{"formula": "Hg2SnGeP4", "sg": "I-4", "xc": "DFT-HSE06", "volume [Å³/atom]": 23.8}